formula	system	functional	remark	mean ICOHP of the intact back bonds to La before the modification (surface O bonded to 1 H of the added atoms) [eV]	mean ICOHP of the intact back bonds to La after the modification (surface O bonded to 1 H of the added atoms) [eV]
clean hexagonal La₂O₃(0001) after uptake of 1.7 HBr/nm²	1.20 nm² surface cell	r2SCAN+rVV10	from a provisional projection	-4.56	-2.62